Calculated properties

Task: estimate the DFT code (r²SCAN) result for ZnTe (dopant: P, doping density: 10^18/cm³, growth: 1000 °C at anion share 0).
Answer: log10 of the holes per cm³ 18.00, acceptor level 0.0447 eV, log10 of the solubility per cm³ 20.34 and supersaturation -1.19 eV

Task: estimate the VASP (PBEsol with hybrid band edges) result for 4H-SiC:Ga ([Ga] = 10^18.5 cm⁻³, growth temperature 2200 °C, anion share 0.8).
Answer: log10 of the holes per cm³ 15.18 and supersaturation -0.606 eV

Task: estimate the DFT code (r²SCAN) result for GaP, doped with 10^17.1 cm⁻³ Be, grown at 750 °C with anion share 0.4.
Answer: log10 of the holes per cm³ 17.07 and supersaturation -1.10 eV

Task: estimate the DFT code (r²SCAN) result for a 4H-SiC crystal grown in hydrogen (10^−1 bar, 1350 °C, anion share 1) with Al incorporated at 10^18.9 cm⁻³ (remark: hydrogen from H2 or its compound with the anion, whichever gives it the lower chemical potential).
Answer: log10 of the holes per cm³ 18.16, acceptor level 0.160 eV, log10 of the compensating charge per cm³ 12.21 and supersaturation -0.467 eV

Q: What does VASP (PBEsol with hybrid band edges) give for GaAs doped to 10^16.85 cm⁻³ with magnesium, grown at 580 °C in 10^−1 bar of hydrogen with the anion chemical potential a fraction 0.5 of the way from the anion-poor to the anion-rich limit, and subsequently annealed at 550 °C?
A: The log10 of the holes per cm³ is 16.84, the acceptor level is 0.0203 eV and the supersaturation is -0.323 eV.

Task: estimate the HSE (33% exact exchange) defect energies with PBEsol corrections in mass action result for beryllium-doped InAs containing 47 mol% GaAs, with a dopant concentration of 10^18.55 cm⁻³, grown at 750 °C and anion share 0.7.
Answer: log10 of the holes per cm³ 18.55

Q: What does HSE06 defect energies in mass action give for GaSe doped with zinc (10^18.05 cm⁻³) and tellurium (10^20.7 cm⁻³) at a growth temperature of 900 °C and an anion share of 0.8?
A: The log10 of the holes per cm³ is 16.24 and the supersaturation is -0.0326 eV.

Q: What does VASP (PBEsol with hybrid band edges) give for phosphorus-doped ZnTe containing 10 mol% CdTe, with a dopant concentration of 10^17.9 cm⁻³, grown at 700 °C and anion share 0.1?
A: The log10 of the holes per cm³ is 17.77, the log10 of the compensating charge per cm³ is 15.93 and the supersaturation is -0.306 eV.

Task: estimate the VASP (PBEsol with hybrid band edges) result for GaAs (dopant: Be, doping density: 10^18.5/cm³, growth: 900 °C at anion share 0.5).
Answer: log10 of the holes per cm³ 18.50, acceptor level 0.0202 eV, log10 of the solubility per cm³ 20.20 and supersaturation -0.786 eV

Q: What does our DFT code (r²SCAN) give for SnS (dopant: Li, doping density: 10^19.6/cm³, growth: 450 °C at anion share 1)?
A: The log10 of the holes per cm³ is 19.98, the log10 of the compensating charge per cm³ is 12.84 and the supersaturation is -0.252 eV.

Task: estimate the VASP (PBEsol with hybrid band edges) result for 1700 °C-grown diamond (C) B-doped to 10^18.8 cm⁻³.
Answer: log10 of the holes per cm³ 16.42, log10 of the solubility per cm³ 19.76 and supersaturation -0.654 eV

Q: What does VASP (PBEsol) give for MoTe2 doped to 10^20.7 cm⁻³ with niobium, grown at 800 °C in 10^0 bar of hydrogen with the anion chemical potential a fraction 0.7 of the way from the anion-poor to the anion-rich limit, and subsequently annealed at 425 °C?
A: The log10 of the holes per cm³ is 20.70, the acceptor level is 0.0592 eV, the log10 of the solubility per cm³ is 21.40 and the supersaturation is -0.264 eV.

Task: estimate the VASP (PBEsol with hybrid band edges) result for MgTe (dopant: Li, doping density: 10^17.65/cm³, growth: 600 °C at anion share 1).
Answer: log10 of the holes per cm³ 11.50, log10 of the compensating charge per cm³ 17.33 and supersaturation -0.377 eV

Task: estimate the VASP (PBEsol with hybrid band edges) result for WS2 (dopant: Nb, doping density: 10^20.45/cm³, growth: 1100 °C at anion share 0.8).
Answer: log10 of the holes per cm³ 20.45 and supersaturation -0.0369 eV

Q: What does VASP (PBEsol) give for CuAlS2, doped with 10^19.58 cm⁻³ Be, grown at 680 °C with anion share 1 and copper share 0.5?
A: The log10 of the holes per cm³ is 20.49, the log10 of the compensating charge per cm³ is 16.71 and the supersaturation is -0.198 eV.

Q: What does VASP (PBEsol with hybrid band edges) give for ZnTe (dopant: As, doping density: 10^17.4/cm³, growth: 1000 °C at anion share 0.2)?
A: The log10 of the holes per cm³ is 17.39, the log10 of the compensating charge per cm³ is 15.15 and the supersaturation is -1.07 eV.

Q: What does HSE (33% exact exchange) defect energies in mass action give for ZnTe containing 20% CdTe, grown at 770 °C at an anion share of 0.96 and doped with lithium (10^18.2 cm⁻³) and sulfur (10^20.7 cm⁻³)?
A: The log10 of the holes per cm³ is 18.05, the log10 of the compensating charge per cm³ is 15.52, the log10 of the solubility per cm³ is 19.95 and the supersaturation is -0.131 eV.

Task: estimate the VASP (PBEsol with hybrid band edges) result for GaSb doped to 10^20.6 cm⁻³ with zinc, grown at 700 °C in 10^−1 bar of hydrogen with the anion chemical potential a fraction 0 of the way from the anion-poor to the anion-rich limit, and subsequently annealed at 400 °C.
Answer: log10 of the holes per cm³ 20.55, acceptor level 0.0107 eV and log10 of the solubility per cm³ 20.13

Task: estimate the HSE06 defect energies in mass action result for 4H-SiC:Al ([Al] = 10^18.5 cm⁻³, growth temperature 1800 °C, anion share 1).
Answer: log10 of the holes per cm³ 17.41, log10 of the compensating charge per cm³ 13.12, log10 of the solubility per cm³ 19.80 and supersaturation -1.00 eV

Q: What does VASP (PBEsol) give for GaSb doped to 10^19.35 cm⁻³ with cadmium, grown at 690 °C in 10^−2 bar of hydrogen with the anion chemical potential a fraction 0.72 of the way from the anion-poor to the anion-rich limit, and subsequently annealed at 450 °C?
A: The log10 of the holes per cm³ is 19.53, the acceptor level is 0.0115 eV, the log10 of the compensating charge per cm³ is 14.71 and the supersaturation is -0.467 eV.

Task: estimate the VASP (PBEsol with hybrid band edges) result for CuGaSe2:Zn ([Zn] = 10^20.7 cm⁻³, growth temperature 650 °C, anion share 1, Cu share 0.75).
Answer: log10 of the holes per cm³ 17.58, acceptor level 0.0408 eV, log10 of the compensating charge per cm³ 20.39 and supersaturation -0.215 eV

Task: estimate the HSE06 defect energies in mass action result for InSe (dopant: Cd, doping density: 10^18/cm³, growth: 650 °C at anion share 1).
Answer: log10 of the holes per cm³ 17.15, log10 of the compensating charge per cm³ 16.92 and supersaturation 0.311 eV

Task: estimate the VASP (PBEsol with hybrid band edges) result for Ga-doped Ge (10^20.48 cm⁻³) grown at 850 °C.
Answer: log10 of the holes per cm³ 20.48 and acceptor level 0.00817 eV

Q: What does HSE06 defect energies with mass action give for MoTe2, doped with 10^18.4 cm⁻³ Sb, grown at 650 °C with anion share 0.3?
A: The log10 of the holes per cm³ is 17.47 and the supersaturation is -0.139 eV.

Q: What does our DFT code (r²SCAN) give for CuGaO2:Mg ([Mg] = 10^19.5 cm⁻³, growth temperature 625 °C, anion share 0.5, Cu share 1)?
A: The log10 of the holes per cm³ is 18.90, the acceptor level is 0.452 eV and the supersaturation is -0.715 eV.

Q: What does our DFT code (r²SCAN) give for AlSb doped to 10^17.6 cm⁻³ with magnesium, grown at 450 °C in 10^−1 bar of hydrogen with the anion chemical potential a fraction 0.5 of the way from the anion-poor to the anion-rich limit, and subsequently annealed at 450 °C?
A: The log10 of the holes per cm³ is 17.53 and the supersaturation is -0.351 eV.

Q: What does VASP (PBEsol with hybrid band edges) give for SnS (dopant: Ag, doping density: 10^19.1/cm³, growth: 300 °C at anion share 1)?
A: The log10 of the holes per cm³ is 19.10, the acceptor level is 0.00140 eV, the log10 of the compensating charge per cm³ is 14.69 and the supersaturation is 0.165 eV.

Task: estimate the VASP (PBEsol) result for Cu2O doped to 10^18.3 cm⁻³ with nitrogen, grown at 1100 °C in 10^−2 bar of hydrogen with the anion chemical potential a fraction 1 of the way from the anion-poor to the anion-rich limit, and subsequently annealed at 775 °C (remark: hydrogen from H2 or its compound with the anion, whichever gives it the lower chemical potential).
Answer: log10 of the holes per cm³ 20.81 and supersaturation 0.458 eV

Task: estimate the VASP (PBEsol with hybrid band edges) result for germanium containing 10^20.35 aluminum atoms per cm³, grown in a 10^−1 bar hydrogen atmosphere at 650 °C and then heat-treated at 300 °C.
Answer: log10 of the holes per cm³ 20.35

Q: What does VASP (PBEsol with hybrid band edges) give for GaAs doped to 10^20.25 cm⁻³ with zinc, grown at 1000 °C in 10^−1 bar of hydrogen with the anion chemical potential a fraction 0.33 of the way from the anion-poor to the anion-rich limit, and subsequently annealed at 475 °C?
A: The log10 of the holes per cm³ is 20.10, the acceptor level is 0.0223 eV, the log10 of the compensating charge per cm³ is 19.38 and the supersaturation is 0.0739 eV.

Q: What does VASP (PBEsol) give for MoSe2, doped with 10^20.7 cm⁻³ Ta, grown at 900 °C with anion share 0.8?
A: The log10 of the holes per cm³ is 20.70, the log10 of the solubility per cm³ is 20.95 and the supersaturation is -0.155 eV.

Task: estimate the VASP (PBEsol) result for MgSe with 40% ZnSe, doped with 10^16.12 cm⁻³ Li and 10^16 cm⁻³ Cl, grown at 720 °C with anion share 1.
Answer: log10 of the holes per cm³ 14.45, log10 of the solubility per cm³ 20.51 and supersaturation 0.0123 eV